First-principles data

Formula  Symmetry  System  Theory  Remark  Net spin moment of the cell [μB]  Largest spin moment on one atom [μB]
lithium niobate-type magnesium titanium trioxide  -  substitutional vanadium on the Ti site, substituted fraction x = 1/8  r2SCAN  -  0.999  0.972
Mg2SiO4  Fd-3m  C substituting for O, 1 in 32  PBEsol  -  2  0.973
2H-WS2  P63/mmc  Au substituting for W, 1 in 8  PBEsol+SOC  doubtful  0.045  0.003
Sr3Bi2Se6  R-3m  Sn substituting for Bi, 1 in 6  rVV10  doubtful: the moment doesn't fit the electron count, so bands are partly filled on this k-mesh  0.875  0.135